Simulation summary

Within r2SCAN, CaBPO5 (space group P3121) is found to have an electron effective mass m* of 0.54 m0.